Calculated properties

Cd5HgS3TeSe2 in Pm was studied in revPBE+D3(BJ), where its directionally averaged hole effective mass (harmonic mean) equals 0.198 mₑ and its energy of mixing ΔE_mix (reference states: Cd5HgS3Te3 and Cd5HgS3Se3, both in space group Pm) equals 0.086 meV atom⁻¹.
Within PBEsol+D3(BJ), La4AgAuCu2Se8 in No. 3 is found to have a directionally averaged hole effective mass (harmonic mean) of 0.839 mₑ.
Ca2PbTiO6 in No. 87 was studied in LDA+U (remark: doubtful), where its directionally averaged hole effective mass (harmonic mean) equals 2.260 mₑ.
Within DFT (PBEsol), GeSn5N8 in No. 6 (remark: doubtful: the gap is so narrow that the bands may be inverted) is found to have a directionally averaged hole effective mass (harmonic mean) of 2.151 mₑ.